First-principles data

NbNi₂Al₃ [No. 123]
functional: PET-OMat-S (machine-learned potential)
stiffness matrix element C44: 114.4 GPa
ν_VRH: 0.276
longitudinal sound velocity vl (polycrystalline): 6.675 km/s
aggregate shear-wave velocity VS: 3.710 km/s
Debye temperature from elastic constants: 515.5 K

HfZrAl [P63/mmc]
functional: PET-OMat-S (machine-learned potential)
stiffness matrix element C44: 60.61 GPa
ν_VRH: 0.245
longitudinal sound velocity vl (polycrystalline): 4.752 km/s
aggregate shear-wave velocity VS: 2.761 km/s
Debye temperature from elastic constants: 334.4 K

PbSi₂CGe₂ [No. 156]
functional: PET-OMat-S (machine-learned potential)
stiffness matrix element C44: 37.62 GPa
ν_VRH: 0.231
longitudinal sound velocity vl (polycrystalline): 4.873 km/s
aggregate shear-wave velocity VS: 2.882 km/s
Debye temperature from elastic constants: 344.8 K

Fr₂TlInCl₆ [No. 225]
functional: PBEsol+D3(BJ)-ATM+SOC
stiffness matrix element C44: 4.12 GPa
ν_VRH: 0.344
longitudinal sound velocity vl (polycrystalline): 2.678 km/s
aggregate shear-wave velocity VS: 1.304 km/s
Debye temperature from elastic constants: 137.6 K

HfAuSn [F-43m]
functional: PBEsol
stiffness matrix element C44: 27.33 GPa
ħω_p (directional average): 4.370 eV
⟨ρλ⟩ (orientational average): 13.06 10⁻¹⁶ Ω m²
ν_VRH: 0.408
longitudinal sound velocity vl (polycrystalline): 3.508 km/s
aggregate shear-wave velocity VS: 1.385 km/s

Mg2NiAg [Fm-3m]
functional: PBEsol
stiffness matrix element C44: 60.50 GPa
ħω_p (directional average): 7.022 eV
⟨ρλ⟩ (orientational average): 8.494 10⁻¹⁶ Ω m²
ν_VRH: 0.331

Mg₄RhCu₃ [No. 123]
functional: PET-MAD-S 1.6 (machine-learned potential)
stiffness matrix element C44: 67.57 GPa
ν_VRH: 0.327
longitudinal sound velocity vl (polycrystalline): 4.868 km/s
aggregate shear-wave velocity VS: 2.466 km/s
Debye temperature from elastic constants: 334.6 K

La₂Ge₂Se [No. 166]
functional: PET-OMAD-S (machine-learned potential)
stiffness matrix element C44: 35.89 GPa
ν_VRH: 0.399
longitudinal sound velocity vl (polycrystalline): 3.530 km/s
aggregate shear-wave velocity VS: 1.450 km/s
Debye temperature from elastic constants: 166.6 K

SrZrAg₂Zn₂ [No. 164]
functional: PET-OMAD-S (machine-learned potential)
stiffness matrix element C44: 15.80 GPa
ν_VRH: 0.307
longitudinal sound velocity vl (polycrystalline): 3.696 km/s
aggregate shear-wave velocity VS: 1.948 km/s
Debye temperature from elastic constants: 234.1 K

RaPbWO₆ [No. 149]
functional: PET-MAD-S 1.6 (machine-learned potential)
stiffness matrix element C44: 33.57 GPa
ν_VRH: 0.314
longitudinal sound velocity vl (polycrystalline): 3.929 km/s
aggregate shear-wave velocity VS: 2.045 km/s
Debye temperature from elastic constants: 265.7 K

Ta₂HfVN₄ [No. 99]
functional: MACE-MPA-0 (machine-learned potential)
stiffness matrix element C44: 74.59 GPa
ν_VRH: 0.347
longitudinal sound velocity vl (polycrystalline): 5.981 km/s
aggregate shear-wave velocity VS: 2.897 km/s
Debye temperature from elastic constants: 440.7 K

TlCdInBr₆ [No. 149]
functional: MACE-MPA-0 (machine-learned potential)
stiffness matrix element C44: 5.26 GPa
ν_VRH: 0.317
longitudinal sound velocity vl (polycrystalline): 2.162 km/s
aggregate shear-wave velocity VS: 1.120 km/s
Debye temperature from elastic constants: 111.8 K

IrNiIn₄ [No. 123]
functional: PET-OMat-S (machine-learned potential)
stiffness matrix element C44: 24.29 GPa
ν_VRH: 0.363
longitudinal sound velocity vl (polycrystalline): 3.626 km/s
aggregate shear-wave velocity VS: 1.681 km/s
Debye temperature from elastic constants: 203.5 K

ilmenite-type MgSiO₃
functional: PBEsol
stiffness matrix element C44: 102.7 GPa
highest phonon frequency at q = 0 for the cell used in the calculation: 776.0 cm^-1
ν_VRH: 0.242
longitudinal sound velocity vl (polycrystalline): 9.901 km/s
aggregate shear-wave velocity VS: 5.773 km/s
Debye temperature from elastic constants: 922.2 K
observed: C44 = 106 GPa (ilmenite structure, 298 K), Poisson's ratio = 0.24 (akimotoite), longitudinal speed of sound = 10.11 km/s (ilmenite, 298 K, VRH aggregate from single-crystal moduli), transverse speed of sound = 5.9 km/s (ilmenite, 298 K, isotropic aggregate (VRH)), Debye temperature = 943 K (ilmenite, from elastic constants, from room-temperature mean sound velocity)

YScIn₂N₄ [No. 166]
functional: MACE-MPA-0 (machine-learned potential)
stiffness matrix element C44: 64.97 GPa
ν_VRH: 0.265
longitudinal sound velocity vl (polycrystalline): 5.953 km/s
aggregate shear-wave velocity VS: 3.366 km/s
Debye temperature from elastic constants: 473.3 K

Ru₄Zn₂GaGe [No. 123]
functional: SevenNet-l3i5 (machine-learned potential)
stiffness matrix element C44: 48.12 GPa
ν_VRH: 0.388
longitudinal sound velocity vl (polycrystalline): 4.965 km/s
aggregate shear-wave velocity VS: 2.125 km/s
Debye temperature from elastic constants: 297.0 K

Al₂NP [No. 115]
functional: PET-OMat-S (machine-learned potential)
stiffness matrix element C44: 74.60 GPa
ν_VRH: 0.281
empirical-model Hv: 9.300 GPa
longitudinal sound velocity vl (polycrystalline): 8.573 km/s
aggregate shear-wave velocity VS: 4.735 km/s
Debye temperature from elastic constants: 637.6 K

CsScS₂ [No. 166]
functional: PET-OMat-S (machine-learned potential)
stiffness matrix element C44: 25.22 GPa
ν_VRH: 0.255
longitudinal sound velocity vl (polycrystalline): 4.648 km/s
aggregate shear-wave velocity VS: 2.664 km/s
Debye temperature from elastic constants: 296.4 K

Lu₄SnC₂Bi [No. 187]
functional: PET-OMat-S (machine-learned potential)
stiffness matrix element C44: 46.62 GPa
ν_VRH: 0.230
longitudinal sound velocity vl (polycrystalline): 3.882 km/s
aggregate shear-wave velocity VS: 2.300 km/s
Debye temperature from elastic constants: 274.4 K

La₂BCl [No. 166]
functional: MACE-MPA-0 (machine-learned potential)
stiffness matrix element C44: 29.37 GPa
ν_VRH: 0.261
longitudinal sound velocity vl (polycrystalline): 3.938 km/s
aggregate shear-wave velocity VS: 2.240 km/s
Debye temperature from elastic constants: 250.7 K

MgHgS₂ [No. 166]
functional: N12
stiffness matrix element C44: -1.80 GPa

BaNiSnGe2 [I4mm]
functional: MACE-MPA-0 (machine-learned potential)
stiffness matrix element C44: 34.43 GPa
ν_VRH: 0.282
longitudinal sound velocity vl (polycrystalline): 4.026 km/s
aggregate shear-wave velocity VS: 2.217 km/s
Debye temperature from elastic constants: 259.2 K

PdAl₆Ge₂ [No. 189]
functional: PET-OMAD-S (machine-learned potential)
stiffness matrix element C44: 36.07 GPa
ν_VRH: 0.312
longitudinal sound velocity vl (polycrystalline): 5.503 km/s
aggregate shear-wave velocity VS: 2.876 km/s
Debye temperature from elastic constants: 374.9 K

GeSi₂C₂Sn [No. 156]
functional: PET-MAD-S 1.6 (machine-learned potential)
stiffness matrix element C44: 77.43 GPa
ν_VRH: 0.242
empirical-model Hv: 11.73 GPa
longitudinal sound velocity vl (polycrystalline): 6.859 km/s
aggregate shear-wave velocity VS: 4.002 km/s
Debye temperature from elastic constants: 530.1 K

CaLuZn [No. 107]
functional: SevenNet-l3i5 (machine-learned potential)
stiffness matrix element C44: 18.10 GPa
ν_VRH: 0.278
longitudinal sound velocity vl (polycrystalline): 3.113 km/s
aggregate shear-wave velocity VS: 1.726 km/s
Debye temperature from elastic constants: 191.0 K

BaSrAuAs [F-43m]
functional: PBEsol
stiffness matrix element C44: 20.67 GPa
ν_VRH: 0.264
longitudinal sound velocity vl (polycrystalline): 3.275 km/s
aggregate shear-wave velocity VS: 1.856 km/s
Debye temperature from elastic constants: 201.4 K

GaIn2BAs4 [P3m1]
functional: PBEsol
stiffness matrix element C44: 27.09 GPa
ν_VRH: 0.301
empirical-model Hv: 4.555 GPa
longitudinal sound velocity vl (polycrystalline): 4.389 km/s
aggregate shear-wave velocity VS: 2.341 km/s
Debye temperature from elastic constants: 273.8 K

Mo4Ag [I4/m]
functional: PET-OMat-S (machine-learned potential)
stiffness matrix element C44: 72.19 GPa
ν_VRH: 0.353
longitudinal sound velocity vl (polycrystalline): 5.329 km/s
aggregate shear-wave velocity VS: 2.539 km/s
Debye temperature from elastic constants: 336.1 K

KPbTlBr₆ [No. 149]
functional: SevenNet-l3i5+D3(BJ) (machine-learned potential)
stiffness matrix element C44: 5.21 GPa
ν_VRH: 0.375
longitudinal sound velocity vl (polycrystalline): 2.202 km/s
aggregate shear-wave velocity VS: 0.986 km/s
Debye temperature from elastic constants: 99.77 K

W₂TaVC₄ [No. 166]
functional: MACE-MPA-0 (machine-learned potential)
stiffness matrix element C44: 199.1 GPa
ν_VRH: 0.319
longitudinal sound velocity vl (polycrystalline): 6.584 km/s
aggregate shear-wave velocity VS: 3.396 km/s
Debye temperature from elastic constants: 521.2 K

Cd₅Mg₃Se₄Te₄ [No. 160]
functional: MACE-MPA-0 (machine-learned potential)
stiffness matrix element C44: 11.08 GPa
ν_VRH: 0.342
longitudinal sound velocity vl (polycrystalline): 3.445 km/s
aggregate shear-wave velocity VS: 1.689 km/s
Debye temperature from elastic constants: 177.1 K

SrCaZrPbO6 [R3]
functional: r2SCAN
stiffness matrix element C44: 66.50 GPa
highest phonon frequency at q = 0 for the cell used in the calculation: 710.4 cm^-1
ν_VRH: 0.295
longitudinal sound velocity vl (polycrystalline): 6.046 km/s
aggregate shear-wave velocity VS: 3.262 km/s
Debye temperature from elastic constants: 449.4 K